low-density amorphous InGaZnO4 (4.75 g/cm³), O atom (bonded to 1 In and 2 Zn; 2.81 Å from the defect) at an O vacancy holding one H (charge -1; as H on metal; the missing O was bonded to 2 Ga and 1 Zn; nearest metals Zn at 1.7 Å, Ga at 1.7 Å, Ga at 2.9 Å, Ga at 3.5 Å and In at 3.8 Å)
functional: LAK on r²SCAN geometries
remark: such values missed their lab check; a learned potential made the glass; metals trap two of the electrons, and in HSE06 such forms are almost never as stable as charge +1
C_Q(¹⁷O): 5.23 MHz

low quartz (silicon dioxide), As_{Si}–C_{O} center, charge 0, spin 1/2, about C1 symmetry, nucleus: O with 1 Si at 1.61 Å and 1 As at 1.79 Å, 2.67 Å from the atom with the most spin
functional: HSE06 hybrid DFT
smallest-magnitude principal value of the ¹⁷O hyperfine tensor: -9.49 MHz
¹⁷O HFC principal value Aii (second largest in magnitude): -10.3 MHz
¹⁷O HFC principal value Aii (greatest in magnitude): -19.3 MHz
core correction A1c to the ¹⁷O Fermi-contact hyperfine coupling: 1.99 MHz